* CuNiO2 (copper nickel oxide) (space group Cmcm): r2SCAN largest atom-resolved magnetic moment 1.55 μ_B, magnetic polarization J 0.00 T
* FeAuC3N3 (space group P-1): r2SCAN largest atom-resolved magnetic moment 3.23 μ_B, magnetic polarization J 0.00 T
* KNi2Co2Se4 (potassium nickel cobalt selenide) (space group I-4m2): r2SCAN+rVV10 largest atom-resolved magnetic moment 2.03 μ_B, magnetic polarization J 0.00 T, magnitude of the spin polarization at the Fermi level 0.0 %, energy by which FM order is favored over the best competing order -5.9 meV per magnetic atom
* Y2CuMnO6 (yttrium copper manganese oxide) (space group P21/c): r2SCAN largest atom-resolved magnetic moment 2.48 μ_B, magnetic polarization J 0.21 T, energy by which FM order is favored over the best competing order -8 meV per magnetic atom
* Li4MnH6 (space group Im-3m): r2SCAN (remark: the magnetic order is undecided) largest atom-resolved magnetic moment 0.76 μ_B, magnetic polarization J 0.00 T, energy by which FM order is favored over the best competing order -1 meV per magnetic atom
* CrBrF2 (space group I41/amd): r2SCAN+U largest atom-resolved magnetic moment 2.42 μ_B, magnetic polarization J 0.00 T, energy by which FM order is favored over the best competing order -23 meV per magnetic atom
* CsMnN2 (cesium manganese nitride) (space group Fd-3m): r2SCAN (remark: the magnetic order is undecided) largest atom-resolved magnetic moment 0.43 μ_B, magnetic polarization J 0.00 T, magnitude of the spin polarization at the Fermi level 0.0 %, energy by which FM order is favored over the best competing order -1.9 meV per magnetic atom
* CoPt3O6 (cobalt platinum oxide) (space group Cmmm): r2SCAN largest atom-resolved magnetic moment 2.60 μ_B, magnetic polarization J 0.00 T, energy by which FM order is favored over the best competing order -6 meV per magnetic atom
* B2 CoTi (space group Pm-3m): r2SCAN largest atom-resolved magnetic moment 1.40 μ_B, magnetic polarization J 0.39 T, magnitude of the spin polarization at the Fermi level 66 %, energy by which FM order is favored over the best competing order 84 meV per magnetic atom
* CaLa2MnO (calcium lanthanum manganese oxide) (space group P4/mmm): r2SCAN largest atom-resolved magnetic moment 4.53 μ_B, magnetic polarization J 0.00 T, magnitude of the spin polarization at the Fermi level 0.0 %, energy by which FM order is favored over the best competing order -4 meV per magnetic atom
* EuNb2B6 (europium niobium boride) (space group P6/mmm): r2SCAN largest atom-resolved magnetic moment 6.54 μ_B, magnetic polarization J 0.00 T, magnitude of the spin polarization at the Fermi level 0.0 %, energy by which FM order is favored over the best competing order -19 meV per magnetic atom
* MnBaON (space group Cmcm): r2SCAN largest atom-resolved magnetic moment 2.95 μ_B, magnetic polarization J 0.00 T, energy by which FM order is favored over the best competing order -186 meV per magnetic atom
* AgRuF8 (silver ruthenium fluoride) (space group P2/m): PBE largest atom-resolved magnetic moment 1.52 μ_B, magnetic polarization J 0.36 T
* MgCr2HfN4 (magnesium chromium hafnium nitride) (space group P2/m): r2SCAN largest atom-resolved magnetic moment 2.33 μ_B, magnetic polarization J 0.00 T, energy by which FM order is favored over the best competing order -140 meV per magnetic atom
* Mo5Se6Cl6 (space group P31m): r2SCAN+rVV10 largest atom-resolved magnetic moment 1.83 μ_B, magnetic polarization J 0.00 T, energy by which FM order is favored over the best competing order -298 meV per magnetic atom
* BaFeAlTe4 (barium iron aluminum telluride) (space group Imm2): r2SCAN largest atom-resolved magnetic moment 3.34 μ_B, magnetic polarization J 0.00 T, energy by which FM order is favored over the best competing order -351 meV per magnetic atom